Calculated properties

Calculations on GeSi3 in I-42d, no. 122 with GFN1-xTB (tight binding) yield a lowest q = 0 optical phonon frequency ν_opt (minus sign if imaginary) of 94.13 cm-1.
With PET-MAD-S 1.6+D3(BJ) (machine-learned potential), we obtain for SbS2 in C2/m, no. 12 a lowest q = 0 optical phonon frequency ν_opt (minus sign if imaginary) of 51.98 cm-1.